Calculated properties

detailed balance with unit sticking on r2SCAN+rVV10//rev-vdW-DF2 predicts that adsorbed SiCl₂F₂ on the Si-terminated (011) facet of IrSi (axes chosen so that b < a < c) (remark: the same calculation in rev-vdW-DF2 missed its lab check on binding energies) has a log10(k_des/s⁻¹) at 200 °C of 11.7, a log10(k_des/s⁻¹) at 300 °C of 12.4 and a log10(k_des/s⁻¹) at 400 °C of 12.8.
HSE06 (partly with r2SCAN force constants) + T-matrix and Boltzmann transport predicts that C on Al's site in zinc-blende AlAs (F-43m) (neutral, 1 unpaired electron, 1e20 defects/cm³) (remark: the same calculation in r2SCAN missed its lab check; leaves out scattering by the defect's spin or reorientation; the change in the bonds probably reaches beyond the atoms calculated; from a small supercell, whose images affect the defect strongly) has a mode-averaged phonon scattering rate at 0.5 THz due solely to defect-induced mass disorder of 0.00062 ns⁻¹, a mode-averaged phonon scattering rate at 1 THz due solely to defect-induced mass disorder of 0.011 ns⁻¹, a mode-averaged phonon scattering rate at 1.5 THz due solely to defect-induced mass disorder of 0.064 ns⁻¹, a mode-averaged phonon scattering rate at 2 THz due solely to defect-induced mass disorder of 0.27 ns⁻¹, a mode-averaged phonon scattering rate at 3 THz due solely to defect-induced mass disorder of 2.8 ns⁻¹ and a mode-averaged phonon scattering rate at 4 THz due solely to defect-induced mass disorder of 3.9 ns⁻¹.
HSE06+rVV10 on r2SCAN+rVV10 geometries predicts that single Cr atom on freestanding h-BN monolayer with a 21.8° tilt grain boundary of pentagon-heptagon (5-7) pairs containing N-N bonds (deposited from above, final relaxed position, 96 atoms in the periodic sheet) (remark: the cell has a second, opposite boundary) has an energy of the highest occupied state referenced to the atom-side vacuum level of -4.03 eV and an absolute LUMO level on the vacuum scale, atom side of -2.00 eV.
HSE06 on r2SCAN geometries gives an In atom (bonded to 5 O; to 6 O without the defect; 3.52 Å from the defect) at an O vacancy holding one H (charge -1; as H on metal; the missing O was bonded to 2 In and 1 Ga; nearest metals Ga at 1.7 Å, In at 1.8 Å, In at 2.2 Å, Ga at 3.3 Å and Zn at 3.5 Å) in amorphous InGaZnO4 (cooled at 3 K/ps) (remark: such values missed their lab check, which had only other elements; a learned potential made the glass; it may ionize in a larger cell; metals trap two of the electrons, and in HSE06 such forms are almost never as stable as charge +1) a ¹¹⁵In NQCC (C_Q) of 212 MHz.
transition-state theory on r2SCAN-D4//PBE0-D3(BJ) gives the gas-phase reaction B(OMe)3 + H2O → B(OH)(OMe)2 + MeOH (remark: not checked against measurements; the barrier from the reactants' complex may be much higher) a log10 of the pseudo-first-order rate coefficient (s⁻¹) at 200 °C under 100 Pa of the co-reactant of -6.7, a log10 of the pseudo-first-order rate coefficient (s⁻¹) at 300 °C under 100 Pa of the co-reactant of -5.0 and a log10 of the pseudo-first-order rate coefficient (s⁻¹) at 400 °C under 100 Pa of the co-reactant of -3.8.
ωB97M-V/SMD//B3LYP-D4 gives the aqueous cleavage of the Si-N bond of SiF3-NHSiH3 (a cluster model of silicon nitride) by F⁻ with NH4⁺ (3 further explicit waters, etchant at 1 mol/L, its parts already together, associative path) (remark: this method missed its lab check) a ΔG_IM4 relative to the sum of the isolated reactants (adduct, T = 25 °C) of -57.7 kJ mol⁻¹, a ΔG(TS5, Si-N breaking) at 25 °C relative to separated reactants of -36.6 kJ mol⁻¹ and a Gibbs free energy of the product complex relative to the separated reactants at 25 °C of -53.9 kJ mol⁻¹.
ωB97M-V/C-PCM//B3LYP-D4 gives the aqueous cleavage of the Ge-Ge bond of Ge(SiH3)2(OH)-GeH3 (a cluster model of SiGe) by water (3 further explicit waters, in pure water, associative path) (remark: this method missed its lab check; ωB97M-V's barriers for Ge and SiGe are far above those from measured etch rates) a Δ‡G at 25 °C (greatest increase from the reactants or any preceding local minimum) of 152.9 kJ mol⁻¹ and a log10 k (Eyring, per bond, k in s⁻¹, 25 °C, pure water) of -14.0.
DFT-HSE06 gives interstitial Nb (Nbᵢ) in Si-I (charge +1, spin 1, about C3v symmetry, nucleus: Si with 4 Si at 2.35 to 2.44 Å and 1 Nb at 2.75 Å, 2.75 Å from the atom with the most spin, mean of 3 alike) (remark: sensitive to the k-mesh; the isotropic part lacks core polarization) a weakest principal silicon-29 hyperfine coupling of 2.68 MHz, a median-magnitude eigenvalue of A(²⁹Si) of 3.30 MHz and a ²⁹Si principal hyperfine coupling constant of largest magnitude of -18.9 MHz.